Within r2SCAN meta-GGA, Au<sub>2</sub>In<sub>3</sub>Sb<sub>2</sub> (Fmm2) (remark: doubtful: it includes the strain energy of another functional's geometry) is found to have an E<sub>form</sub> of 0.05 eV/atom. Ag<sub>2</sub>AlGaO<sub>4</sub> (P2/m) was studied in DFT (PBEsol), where its E<sub>form</sub> equals -1.65 eV/atom. Within MACE-MPA-0 (machine-learned potential), Al4NAs2Sb (R3m) is found to have an E<sub>form</sub> of -0.31 eV/atom. BaCu<sub>2</sub>Si (R3m) was studied in DFT (PBEsol), where its E<sub>form</sub> equals -0.25 eV/atom. Within HSE06 hybrid DFT, BaSrCa2S8 (P422) is found to have an E<sub>form</sub> of -1.48 eV/atom. Fe<sub>2</sub>Pt<sub>2</sub>Ni<sub>5</sub> (C2/m) was studied in r²SCAN-L (remark: doubtful: it includes the strain energy of another functional's geometry), where its E<sub>form</sub> equals -0.04 eV/atom. AlAsSe (P2<sub>1</sub>/m) was studied in rev-vdW-DF2, where its E<sub>form</sub> equals -0.52 eV/atom. K4NiPdS4 (C2/m) was studied in DFT (PBEsol), where its E<sub>form</sub> equals -0.92 eV/atom.